Task: estimate the ωB97X-D3(BJ) result for gaseous Ag(PF3) (name: (trifluorophosphine)silver).
Answer: internuclear separation R(Ag–P) 2.711 Å

Q: What does ωB97X-D3(BJ) give for gaseous Ag(PF3)⁺ (singlet, cation of: (trifluorophosphine)silver)?
A: The internuclear separation R(Ag–P) is 2.411 Å.

Q: What does ωB97X-D3(BJ) give for gaseous Ag(PMe3)⁻ (singlet, in loosely held pieces, anion of: (trimethylphosphine)silver)?
A: The internuclear separation R(Ag–P) is 4.780 Å.